Simulation summary

| Formula | Symmetry | Case | Method | DOS within ~0.4 eV of EF [states/eV per atom] |
|---|---|---|---|---|
| Zr3SnN | #63 | C-on-N substitution (C(N)), substituted fraction x = 1/6 | GGA-PBEsol | 0.510 |
| Mg5YPt | #63 | Cu-on-Pt substitution (Cu(Pt)), substituted fraction x = 1/6 | HSEsol | 0.403 |